Relaxed structures from a DFT study of interstitial Li at the P core of the 30° Shockley partial in GaP (F-43m)

They can include metastable forms and reference structures, such as a clean host or a free molecule. Learned potentials proposed many of the starting structures, and made any amorphous part.

The defect in the dipole's cell (Ga288LiP288, charge -1), relaxed in r2SCAN:
577
Lattice="20.6184 -18.908 0.9328 19.5518 18.908 -0.8187 0 0 15.4207" pbc="T T T"
P 12.015 9.051 -0.345
Ga 27.624 9.859 -0.275
P 16.53 5.9 -0.176
Ga 25.441 6.688 -0.197
P 18.741 9.041 -0.157
P 25.414 9.047 -0.2
Ga 14.259 9.83 -0.225
Ga 20.97 9.826 -0.15
P 14.284 12.196 -0.198
P 21.07 2.75 -0.069
Ga 16.587 3.54 -0.111
Ga 23.286 3.539 -0.093
P 23.224 5.898 -0.146
Ga 18.762 6.68 -0.144
P 20.978 12.188 -0.116
Ga 16.527 12.976 -0.126
Ga 23.203 12.978 -0.143
P 23.244 15.339 -0.071
Ga 21.181 0.392 0.041
P 16.589 15.336 -0.042
Ga 18.832 16.137 -0.015
P 12.3 -0.395 0.135
Ga 14.516 0.403 0.061
Ga 25.826 -2.741 0.228
Ga 12.436 -2.762 0.27
P 10.227 -3.552 0.448
P 30.424 -3.445 0.387
Li 9.518 -0.883 0.398
Ga 10.267 -5.918 0.452
Ga 30.406 -5.832 0.479
P 8.057 -6.703 0.574
Ga 5.915 -2.769 0.694
Ga 32.691 -2.697 0.826
P 6.067 -0.401 0.83
Ga 3.869 0.407 0.91
P 39.626 -0.403 1.066
Ga 37.429 0.401 1.122
P 32.863 -0.351 1.229
P 4.073 2.77 1.153
Ga 6.337 3.545 1.221
P 6.387 5.912 1.316
Ga 33.162 3.608 1.44
P 33.2 5.956 1.474
Ga 8.641 6.665 1.495
P 10.968 2.717 1.636
P 30.95 2.892 1.607
Ga 28.758 6.743 1.608
P 28.741 9.089 1.629
Ga 10.893 9.865 1.557
Ga 13.203 3.533 1.739
P 13.158 5.898 1.66
P 26.559 5.911 1.721
Ga 15.397 6.682 1.738
P 15.385 9.046 1.716
Ga 24.3 9.822 1.738
P 17.721 2.753 1.837
P 24.405 2.754 1.837
Ga 19.945 3.535 1.847
Ga 26.614 3.548 1.774
P 19.883 5.894 1.791
Ga 22.107 6.678 1.782
P 22.079 9.037 1.774
Ga 17.621 9.828 1.768
P 17.638 12.19 1.803
P 24.294 12.178 1.773
Ga 19.871 12.979 1.821
P 28.884 -0.387 1.879
Ga 24.534 0.395 1.934
P 19.925 15.34 1.901
Ga 22.157 16.143 1.882
P 15.637 -0.394 2.003
P 22.324 -0.398 1.969
Ga 17.848 0.396 1.97
P 18.008 -16.138 2.121
Ga 20.232 -15.341 2.091
P 20.233 -3.539 2.103
Ga 15.759 -2.751 2.119
Ga 22.456 -2.755 2.106
Ga 11.23 0.412 2.12
P 20.295 -12.979 2.165
Ga 15.863 -12.176 2.219
Ga 22.528 -12.192 2.176
P 15.867 -9.82 2.241
P 22.549 -9.83 2.202
Ga 18.088 -9.038 2.201
Ga 24.786 -9.049 2.245
P 18.066 -6.68 2.182
P 24.777 -6.686 2.218
Ga 13.603 -5.902 2.249
Ga 20.289 -5.897 2.169
P 13.55 -3.545 2.197
P 26.972 -3.532 2.196
Ga 29.203 -2.705 2.237
Ga 30.936 0.634 2.239
Ga 11.41 -9.044 2.349
Ga 27.013 -5.894 2.287
P 29.279 -9.859 2.389
P 11.388 -6.688 2.365
P 31.531 -6.662 2.441
Ga 6.956 -5.944 2.531
Ga 9.164 -2.825 2.498
P 6.962 -3.6 2.601
Ga 33.784 -5.906 2.651
P 33.836 -3.544 2.735
Ga 36.102 -2.773 2.827
P 2.76 -0.395 2.838
Ga 7.18 0.408 2.791
P 9.256 -0.542 2.883
Ga 0.554 0.405 2.901
P 36.33 -0.414 3.03
Ga 34.139 0.365 3.126
P 7.46 2.747 3.162
P 34.246 2.756 3.324
Ga 32.094 6.735 3.415
Ga 9.748 3.453 3.486
Ga 29.884 3.704 3.545
P 9.766 5.846 3.461
P 29.856 6.028 3.536
P 12.012 9.049 3.512
Ga 12.005 6.667 3.561
Ga 14.255 9.832 3.632
Ga 27.63 9.838 3.581
P 14.36 2.739 3.702
P 27.726 2.764 3.694
Ga 16.587 3.537 3.747
P 16.529 5.897 3.68
P 23.228 5.896 3.707
Ga 18.76 6.679 3.711
Ga 25.445 6.687 3.656
P 18.739 9.039 3.698
P 25.415 9.043 3.655
Ga 20.968 9.825 3.705
P 14.277 12.201 3.659
P 20.975 12.186 3.74
Ga 16.52 12.977 3.733
Ga 23.199 12.977 3.716
Ga 27.8 0.38 3.823
P 21.074 2.749 3.782
Ga 23.287 3.536 3.759
P 16.575 15.338 3.822
P 23.238 15.339 3.792
Ga 18.817 16.138 3.841
P 18.997 -0.395 3.896
P 25.605 -0.4 3.899
Ga 14.549 0.385 3.948
Ga 21.205 0.392 3.883
P 21.334 -16.134 4.01
Ga 23.576 -15.342 4.021
P 16.895 -3.542 4.043
Ga 19.108 -2.753 4.017
Ga 16.901 -15.345 4.065
P 16.961 -12.98 4.13
P 23.642 -12.978 4.104
Ga 19.183 -12.191 4.099
P 19.199 -9.829 4.124
Ga 21.427 -9.045 4.125
P 21.411 -6.684 4.105
Ga 16.948 -5.899 4.108
Ga 23.642 -5.904 4.13
P 23.588 -3.545 4.056
Ga 12.452 -2.772 4.141
Ga 25.816 -2.75 4.09
P 12.354 -0.412 4.052
Ga 25.886 -12.198 4.169
P 12.539 -9.829 4.249
P 25.914 -9.829 4.187
Ga 14.755 -9.042 4.176
P 14.733 -6.688 4.161
P 28.169 -6.663 4.241
P 30.437 -3.44 4.237
Ga 28.159 -9.043 4.291
Ga 10.294 -5.959 4.342
Ga 30.41 -5.829 4.331
P 8.07 -6.723 4.434
P 10.276 -3.618 4.382
Ga 5.908 -2.766 4.561
Ga 32.726 -2.729 4.668
P 6.054 -0.398 4.71
Ga 31.002 0.631 4.719
Ga 3.862 0.408 4.794
P 39.587 -0.4 4.923
Ga 37.383 0.402 4.996
P 4.067 2.773 5.016
P 33.05 -0.408 5.072
Ga 6.329 3.549 5.082
P 6.383 5.914 5.176
Ga 33.182 3.612 5.271
P 33.207 5.959 5.322
P 30.985 2.876 5.423
Ga 8.637 6.668 5.351
Ga 10.89 9.866 5.412
P 10.935 2.665 5.491
P 13.146 5.873 5.514
Ga 28.753 6.739 5.491
P 28.743 9.08 5.496
Ga 13.185 3.498 5.59
Ga 26.605 3.548 5.611
P 19.887 5.896 5.644
P 26.554 5.909 5.577
Ga 15.387 6.669 5.591
Ga 22.11 6.677 5.635
P 15.379 9.035 5.569
P 22.078 9.035 5.628
Ga 17.616 9.819 5.622
Ga 24.299 9.816 5.593
P 24.29 12.17 5.629
P 29.06 -0.336 5.726
P 17.735 2.753 5.689
P 24.398 2.752 5.693
Ga 19.954 3.538 5.701
P 17.634 12.181 5.655
Ga 19.864 12.973 5.675
Ga 22.137 16.141 5.735
P 15.72 -0.405 5.847
P 22.304 -0.401 5.835
Ga 17.906 0.398 5.82
Ga 24.504 0.392 5.812
P 19.912 15.334 5.752
Ga 20.223 -15.339 5.947
P 17.995 -16.136 5.979
P 20.29 -12.976 6.02
Ga 22.524 -12.189 6.031
P 18.066 -6.681 6.038
Ga 20.288 -5.899 6.025
P 13.595 -3.572 6.042
P 20.231 -3.54 5.959
P 26.992 -3.513 6.049
Ga 15.793 -2.763 5.973
Ga 22.452 -2.757 5.963
Ga 11.166 0.34 5.987
Ga 15.867 -12.175 6.071
P 15.869 -9.821 6.095
P 22.549 -9.825 6.057
Ga 18.088 -9.039 6.056
Ga 24.787 -9.043 6.104
P 24.783 -6.677 6.074
Ga 13.627 -5.928 6.102
Ga 27.022 -5.88 6.142
Ga 29.231 -2.672 6.085
P 29.277 -9.858 6.245
Ga 11.43 -9.103 6.202
P 11.432 -6.771 6.21
P 31.527 -6.66 6.298
Ga 6.954 -5.96 6.38
Ga 9.171 -2.897 6.364
Ga 33.778 -5.904 6.515
P 6.951 -3.616 6.46
P 33.821 -3.54 6.612
Ga 36.082 -2.76 6.691
P 2.713 -0.397 6.684
Ga 0.526 0.41 6.743
Ga 7.067 0.398 6.706
P 36.259 -0.396 6.917
P 9.154 -0.605 7.048
Ga 34.05 0.428 7.043
P 7.454 2.734 7.021
P 34.23 2.793 7.191
Ga 9.754 3.453 7.34
P 9.763 5.844 7.313
Ga 32.095 6.708 7.276
Ga 29.89 3.594 7.382
P 29.873 5.95 7.384
Ga 12.005 6.665 7.412
P 12.011 9.046 7.364
Ga 27.623 9.837 7.435
P 14.374 2.741 7.548
P 27.706 2.776 7.541
P 16.532 5.899 7.533
Ga 25.441 6.679 7.513
P 25.412 9.035 7.51
Ga 14.255 9.826 7.485
P 14.28 12.192 7.511
Ga 27.874 0.424 7.618
P 21.075 2.749 7.641
Ga 16.597 3.541 7.595
Ga 23.289 3.537 7.617
P 23.224 5.895 7.564
Ga 18.763 6.68 7.565
P 18.738 9.039 7.553
Ga 20.966 9.822 7.56
P 20.968 12.181 7.595
Ga 16.521 12.973 7.584
Ga 23.19 12.969 7.569
P 23.211 15.327 7.643
P 25.661 -0.388 7.729
P 16.578 15.333 7.668
Ga 18.816 16.136 7.695
P 12.469 -0.443 7.816
P 18.999 -0.396 7.771
Ga 14.625 0.394 7.752
Ga 21.201 0.391 7.754
P 21.327 -16.131 7.864
Ga 16.898 -15.338 7.926
Ga 23.568 -15.335 7.878
P 16.904 -3.547 7.908
P 23.593 -3.538 7.911
Ga 19.114 -2.754 7.879
Ga 25.824 -2.742 7.938
P 16.957 -12.974 7.989
P 23.637 -12.973 7.959
Ga 19.181 -12.188 7.956
Ga 25.884 -12.202 8.03
P 19.198 -9.826 7.982
P 25.913 -9.832 8.045
Ga 14.755 -9.054 8.036
Ga 21.427 -9.042 7.982
P 14.739 -6.699 8.026
P 21.413 -6.68 7.961
Ga 16.953 -5.904 7.969
Ga 23.645 -5.899 7.986
Ga 12.495 -2.807 7.975
P 12.543 -9.855 8.119
Ga 28.156 -9.043 8.147
P 28.165 -6.664 8.098
P 30.423 -3.443 8.097
Ga 10.322 -6.064 8.156
Ga 30.405 -5.83 8.189
P 10.35 -3.752 8.159
P 8.071 -6.732 8.284
Ga 5.869 -2.779 8.408
Ga 32.691 -2.696 8.536
P 5.906 -0.406 8.569
Ga 3.753 0.425 8.651
P 39.597 -0.403 8.772
Ga 37.408 0.403 8.829
P 32.866 -0.35 8.939
P 4.054 2.776 8.873
Ga 6.334 3.529 8.947
P 6.383 5.899 9.036
Ga 33.162 3.607 9.156
P 33.2 5.955 9.195
Ga 8.637 6.662 9.207
P 9.213 -0.611 9.335
P 10.986 2.693 9.327
P 30.95 2.892 9.319
Ga 28.758 6.731 9.319
P 28.745 9.074 9.34
Ga 10.89 9.863 9.266
Ga 13.213 3.528 9.437
P 13.16 5.893 9.364
P 26.558 5.905 9.433
Ga 15.398 6.68 9.445
P 15.383 9.043 9.425
Ga 24.302 9.821 9.446
P 17.73 2.753 9.545
P 24.404 2.752 9.549
Ga 26.613 3.544 9.486
P 19.886 5.896 9.5
Ga 22.109 6.679 9.492
P 22.08 9.037 9.483
Ga 17.619 9.825 9.478
P 17.631 12.186 9.513
P 24.297 12.177 9.477
Ga 19.862 12.974 9.531
P 28.885 -0.386 9.592
Ga 24.535 0.393 9.65
Ga 19.951 3.538 9.556
P 19.904 15.334 9.611
Ga 22.128 16.137 9.592
P 15.692 -0.4 9.712
P 22.325 -0.398 9.689
Ga 11.314 0.362 9.677
Ga 17.886 0.398 9.686
P 17.998 -16.136 9.833
Ga 20.222 -15.336 9.803
P 20.234 -3.539 9.821
Ga 15.792 -2.759 9.83
Ga 22.457 -2.755 9.821
P 20.289 -12.975 9.876
Ga 15.862 -12.177 9.934
Ga 22.521 -12.188 9.889
P 22.546 -9.826 9.913
Ga 18.087 -9.039 9.915
P 18.067 -6.681 9.901
P 24.775 -6.684 9.931
Ga 20.29 -5.897 9.884
P 13.595 -3.572 9.907
P 26.97 -3.531 9.908
Ga 29.202 -2.704 9.948
P 15.867 -9.821 9.959
Ga 24.783 -9.047 9.96
Ga 13.624 -5.928 9.96
Ga 27.012 -5.892 9.999
Ga 9.203 -2.899 10.014
Ga 30.938 0.633 9.951
P 29.276 -9.862 10.099
Ga 11.43 -9.103 10.067
P 11.43 -6.768 10.078
P 31.529 -6.663 10.151
Ga 6.962 -5.945 10.227
P 6.975 -3.595 10.286
Ga 33.782 -5.907 10.362
P 33.833 -3.544 10.446
Ga 7.21 0.358 10.412
Ga 36.098 -2.773 10.54
P 2.674 -0.401 10.556
Ga 0.494 0.411 10.618
P 36.328 -0.415 10.746
Ga 34.138 0.365 10.842
P 7.507 2.696 10.861
P 34.244 2.755 11.04
Ga 32.094 6.735 11.143
Ga 9.787 3.446 11.186
P 9.773 5.84 11.162
P 12.013 9.05 11.219
Ga 29.885 3.704 11.259
P 29.856 6.028 11.251
Ga 12.011 6.669 11.266
Ga 14.256 9.833 11.341
Ga 27.63 9.838 11.284
P 14.364 2.749 11.404
P 27.726 2.764 11.407
P 16.532 5.899 11.388
P 23.227 5.896 11.418
Ga 18.762 6.68 11.42
Ga 25.445 6.687 11.366
P 18.74 9.04 11.408
P 25.415 9.043 11.363
Ga 20.968 9.825 11.414
P 14.276 12.201 11.369
P 20.975 12.185 11.446
Ga 16.52 12.977 11.445
Ga 23.199 12.976 11.418
Ga 27.801 0.381 11.536
P 21.072 2.75 11.495
Ga 16.592 3.539 11.452
Ga 23.286 3.537 11.471
P 16.573 15.338 11.535
P 23.237 15.336 11.485
P 18.991 -0.394 11.629
P 25.606 -0.399 11.614
Ga 14.539 0.394 11.601
Ga 21.201 0.392 11.605
Ga 18.814 16.137 11.557
P 21.321 -16.131 11.722
Ga 23.565 -15.334 11.737
Ga 19.108 -2.751 11.737
P 12.348 -0.419 11.66
Ga 16.898 -15.344 11.779
P 16.959 -12.979 11.846
P 23.636 -12.973 11.816
Ga 19.181 -12.19 11.813
P 19.198 -9.828 11.84
Ga 21.426 -9.044 11.839
P 21.411 -6.683 11.819
Ga 16.948 -5.896 11.828
Ga 23.642 -5.902 11.843
P 16.895 -3.538 11.77
P 23.588 -3.543 11.771
Ga 12.464 -2.777 11.814
Ga 25.816 -2.75 11.803
Ga 25.884 -12.204 11.885
P 25.914 -9.832 11.899
Ga 14.754 -9.04 11.897
P 14.733 -6.685 11.89
P 30.437 -3.441 11.948
P 12.54 -9.828 11.991
Ga 28.158 -9.045 12.002
P 28.169 -6.664 11.951
Ga 10.297 -5.969 11.986
Ga 30.41 -5.83 12.042
P 10.288 -3.627 11.952
P 8.071 -6.722 12.132
Ga 5.903 -2.762 12.247
Ga 32.726 -2.73 12.38
P 6.032 -0.394 12.354
Ga 31.004 0.63 12.433
Ga 3.843 0.406 12.452
P 39.577 -0.402 12.654
Ga 37.377 0.401 12.719
P 4.073 2.766 12.715
P 33.051 -0.409 12.787
Ga 6.351 3.512 12.781
P 6.392 5.889 12.878
Ga 33.182 3.614 12.988
P 33.207 5.961 13.045
P 30.985 2.876 13.136
Ga 8.643 6.658 13.056
Ga 10.891 9.864 13.121
P 10.976 2.704 13.191
P 13.159 5.896 13.221
Ga 28.753 6.751 13.202
P 28.739 9.095 13.208
Ga 13.204 3.53 13.296
Ga 26.605 3.553 13.322
P 26.555 5.915 13.289
Ga 15.397 6.681 13.3
Ga 22.108 6.677 13.346
P 15.385 9.045 13.279
P 22.079 9.035 13.338
Ga 17.622 9.825 13.333
Ga 24.3 9.819 13.301
P 24.291 12.174 13.331
P 9.092 -0.567 13.385
P 29.062 -0.336 13.438
P 17.724 2.754 13.401
P 24.398 2.754 13.405
Ga 19.947 3.535 13.412
P 19.884 5.894 13.355
P 17.64 12.186 13.366
Ga 19.872 12.977 13.384
Ga 22.158 16.142 13.44
Ga 17.851 0.397 13.536
Ga 24.503 0.395 13.526
P 19.927 15.337 13.462
P 15.638 -0.391 13.563
P 22.302 -0.4 13.552
Ga 11.19 0.367 13.554
P 17.993 -16.137 13.692
Ga 20.22 -15.339 13.662
P 20.29 -12.977 13.733
Ga 22.523 -12.188 13.745
Ga 20.287 -5.897 13.74
P 20.229 -3.539 13.677
Ga 22.451 -2.756 13.678
Ga 15.764 -2.749 13.686
Ga 15.867 -12.173 13.787
P 15.868 -9.817 13.814
P 22.549 -9.825 13.769
Ga 18.088 -9.037 13.771
Ga 24.787 -9.043 13.813
P 18.065 -6.679 13.756
P 24.784 -6.677 13.784
Ga 13.606 -5.9 13.816
P 13.556 -3.542 13.761
P 26.994 -3.514 13.76
Ga 29.231 -2.673 13.797
Ga 11.412 -9.045 13.924
P 11.392 -6.691 13.93
Ga 27.023 -5.881 13.852
Ga 9.152 -2.842 13.86
P 29.279 -9.865 13.953
P 31.528 -6.662 14.008
Ga 6.952 -5.95 14.077
P 6.958 -3.608 14.14
Ga 33.779 -5.905 14.227
P 33.823 -3.541 14.324
Ga 7.187 0.393 14.318
Ga 36.084 -2.762 14.405
P 2.756 -0.397 14.388
Ga 0.558 0.406 14.457
P 36.26 -0.398 14.639
P 7.482 2.728 14.731
Ga 34.052 0.425 14.759
P 34.233 2.79 14.903
Ga 9.769 3.458 15.042
P 9.771 5.848 15.023
Ga 32.088 6.733 14.988
Ga 29.89 3.601 15.092
P 29.872 5.959 15.095
Ga 12.011 6.671 15.123
Ga 27.876 0.427 15.328
P 14.356 2.754 15.264
P 27.707 2.78 15.251
P 25.664 -0.387 15.438
P 18.971 -0.394 15.478
P 21.338 -16.134 15.571
Ga 16.9 -15.34 15.639
Ga 23.58 -15.342 15.581
P 16.881 -3.537 15.619
P 23.596 -3.538 15.621
Ga 19.097 -2.752 15.589
P 16.96 -12.976 15.701
P 23.643 -12.979 15.667
Ga 19.183 -12.19 15.669
Ga 25.89 -12.206 15.729
P 19.202 -9.827 15.693
P 25.916 -9.835 15.749
Ga 14.747 -9.038 15.748
Ga 21.429 -9.042 15.693
P 14.721 -6.681 15.737
P 21.415 -6.681 15.672
Ga 16.94 -5.896 15.68
Ga 23.647 -5.899 15.695
P 12.529 -9.821 15.832
P 28.167 -6.667 15.807
Ga 28.159 -9.047 15.854
